First-principles data

DFT (r2SCAN) predicts that an O atom (bonded to 3 Ga; 3.20 Å from the defect) at interstitial H (charge -1; as a hydroxyl; nearest metals Ga at 2.4 Å, Ga at 2.7 Å, Ga at 2.7 Å, Zn at 2.7 Å and Zn at 2.7 Å) in amorphous In-Ga-Zn oxide (In:Ga:Zn = 1:3:2) (remark: not checked against measurements; a learned potential made the glass; metals trap two of the electrons, and in HSE06 such forms are almost never as stable as charge +1; includes a lasting rearrangement of the glass; without the cell's charged background, about 0.2 eV higher per unit of positive charge; with the core hole its sign may differ) has an O 1s BE shift (initial state only) vs. mean O BE of the defect-free film of 0.43 eV and an initial-state oxygen 1s core-electron binding energy minus that of the same atom without the defect of -0.58 eV.
DFT (r2SCAN) predicts that an O atom (bonded to 2 In and 2 Ga; 2.41 Å from the defect) at an O vacancy (charge +2; the missing O was bonded to 1 In and 2 Ga; nearest metals Ga at 1.8 Å, In at 2.1 Å, Ga at 2.6 Å, Ga at 3.2 Å and In at 3.3 Å) in amorphous indium gallium oxide with an atomic In:Ga ratio of 1:2 (remark: not checked against measurements; a learned potential made the glass; includes a lasting rearrangement of the glass; without the cell's charged background, about 0.2 eV higher per unit of positive charge; with the core hole its sign may differ) has an O 1s BE shift (initial state only) vs. mean O BE of the defect-free film of 1.03 eV and an initial-state oxygen 1s core-electron binding energy minus that of the same atom without the defect of 0.65 eV.
DFT (r2SCAN) gives an O atom (bonded to 1 In and 3 Zn; 2.26 Å from the defect) at an O vacancy (charge +2; the missing O was bonded to 2 In and 2 Zn; nearest metals In at 2.4 Å, Zn at 2.5 Å, Zn at 2.7 Å, In at 2.8 Å and Zn at 2.9 Å) in amorphous indium zinc oxide with an atomic In:Zn ratio of 1:2 (remark: not checked against measurements; a learned potential made the glass; includes a lasting rearrangement of the glass; without the cell's charged background, about 0.2 eV higher per unit of positive charge; with the core hole its sign may differ) an O 1s BE shift (initial state only) vs. mean O BE of the defect-free film of 0.20 eV and an initial-state oxygen 1s core-electron binding energy minus that of the same atom without the defect of 0.44 eV.
DFT (r2SCAN) predicts that an O atom (bonded to 2 In and 1 Zn; to 3 In and 1 Zn without the defect; 3.31 Å from the defect) at an O vacancy holding one H (charge -1; as H on metal; the missing O was bonded to 2 In and 2 Zn; nearest metals Zn at 1.7 Å, In at 1.8 Å, Zn at 2.0 Å, In at 2.4 Å and In at 3.5 Å) in amorphous In-Ga-Zn-O (In:Ga:Zn = 2:1:3) (remark: not checked against measurements; a learned potential made the glass; it may ionize in a larger cell; metals trap two of the electrons, and in HSE06 such forms are almost never as stable as charge +1; without the cell's charged background, about 0.2 eV higher per unit of positive charge; with the core hole its sign may differ) has an O 1s BE shift (initial state only) vs. mean O BE of the defect-free film of -0.65 eV and an initial-state oxygen 1s core-electron binding energy minus that of the same atom without the defect of -0.47 eV.
DFT (r2SCAN) gives an O atom (bonded to 1 In and 2 Ga; 3.14 Å from the defect) at an O vacancy holding one H (charge -1; as H on metal; the missing O was bonded to 1 In, 2 Ga and 1 Zn; nearest metals Zn at 1.9 Å, Ga at 1.9 Å, In at 2.5 Å, Ga at 2.9 Å and Ga at 3.1 Å) in InGaZnO4 in the amorphous phase (remark: not checked against measurements; a learned potential made the glass; it may ionize in a larger cell; metals trap two of the electrons, and in HSE06 such forms are almost never as stable as charge +1; includes a lasting rearrangement of the glass; without the cell's charged background, about 0.2 eV higher per unit of positive charge; with the core hole its sign may differ) an O 1s BE shift (initial state only) vs. mean O BE of the defect-free film of 0.01 eV and an initial-state oxygen 1s core-electron binding energy minus that of the same atom without the defect of -0.22 eV.
DFT (r2SCAN) gives an O atom (bonded to 2 Ga and 1 Zn; 1.91 Å from the defect) at interstitial H (charge +1; as a hydroxyl; nearest metals Zn at 2.4 Å, Ga at 2.4 Å, Ga at 2.6 Å, Zn at 2.6 Å and Ga at 2.8 Å) in amorphous Ga-Zn oxide (Ga:Zn = 2:1) (remark: not checked against measurements; a learned potential made the glass; includes a lasting rearrangement of the glass; without the cell's charged background, about 0.2 eV higher per unit of positive charge; with the core hole its sign may differ) an O 1s BE shift (initial state only) vs. mean O BE of the defect-free film of 0.21 eV and an initial-state oxygen 1s core-electron binding energy minus that of the same atom without the defect of -0.05 eV.
DFT (r2SCAN) predicts that an O atom (bonded to 3 Ga; 3.14 Å from the defect) at interstitial H (charge -1; as a hydroxyl; nearest metals Ga at 2.3 Å, Ga at 2.6 Å, Ga at 2.7 Å, Zn at 3.0 Å and Ga at 3.2 Å) in amorphous gallium zinc oxide with an atomic Ga:Zn ratio of 5:1 (remark: not checked against measurements; a learned potential made the glass; metals trap two of the electrons; includes a lasting rearrangement of the glass; without the cell's charged background, about 0.2 eV higher per unit of positive charge; with the core hole its sign may differ) has an O 1s BE shift (initial state only) vs. mean O BE of the defect-free film of -0.02 eV and an initial-state oxygen 1s core-electron binding energy minus that of the same atom without the defect of -0.30 eV.
DFT (r2SCAN) gives an O atom (bonded to 3 In and 1 Zn; 2.64 Å from the defect) at an O vacancy holding two H (charge 0; as two H on metals; the missing O was bonded to 2 In and 2 Zn; nearest metals Zn at 2.1 Å, In at 2.3 Å, In at 2.5 Å, In at 3.0 Å and Zn at 3.3 Å) in amorphous In-Zn oxide (In:Zn = 2:1) (remark: not checked against measurements; a learned potential made the glass; includes a lasting rearrangement of the glass; with the core hole its sign may differ) an O 1s BE shift (initial state only) vs. mean O BE of the defect-free film of 0.04 eV and an initial-state oxygen 1s core-electron binding energy minus that of the same atom without the defect of -0.07 eV.